Computed values

When a C atom (in C5HF6O2; bonded to H and 2 C) of reacted hexafluoroacetylacetone (enol) (split into C5HF6O2 (on Hf) and H (on O)) on HfO2(001) (monoclinic, fluorinated, bridging F: 7.6 nm⁻²) (adsorbate coverage of 0.95 per nm²) is calculated with PBEsol ΔSCF on r2SCAN+rVV10 geometries (remark: its lab check passed, but had no case like this; one of several forms of this termination; the surface is metastable, as it has a lower form; other products may be lower), the core-level C 1s binding energy (from the vacuum level of the adsorbate-free surface, calibrated to one measured line) is 290.67 eV.
When a surface C atom (bonded to 4 H; 0.7 Å above the adsorbate-free surface's top heavy atom) beside reacted atomic H (turned into CH4 (with CH3 from the slab, with no bond to the surface)) on silylated SiO2 (α-cristobalite, (101) face) with 2.4 –OSi(CH₃)₃ and 2.4 residual OH per nm² (adsorbate coverage of 0.61 per nm²) is calculated with HSE06 ΔSCF on r2SCAN+rVV10 geometries (remark: its lab check passed, but had no case like this; one of several forms of this termination; other products may be lower), the core-level C 1s binding energy (from the vacuum level of the adsorbate-free surface, calibrated to one measured line) is 289.74 eV.
We ran r2SCAN ΔSCF on r2SCAN+rVV10 geometries on a C atom (in C6H6N; bonded to H and 2 C, and to Si of the surface) of reacted aniline (split into C6H6N (on Si) and H (on N)) on bare β-Si3N4(10-10) (coverage 0.76 per nm²) (remark: its lab check passed, but had no case like this; other products may be lower; less sure, as electrons probably drifted into a level that the hole pulls down) and found that its core-level C 1s binding energy (from the vacuum level of the adsorbate-free surface, calibrated to one measured line) is 291.46 eV.
When a C atom (in CF; bonded to F, and to O and Zr of the surface) of reacted CF2 (split into CF (on O and Zr) and F (on Zr)) on pristine monoclinic ZrO2(-111) (adsorbate coverage of 0.75 per nm²) is calculated with r2SCAN ΔSCF on r2SCAN+rVV10 geometries (remark: its lab check passed, but had no case like this; other products may be lower; less sure, as electrons probably drifted into a level that the hole pulls down), the core-level C 1s binding energy (from the vacuum level of the adsorbate-free surface, calibrated to one measured line) is 293.38 eV.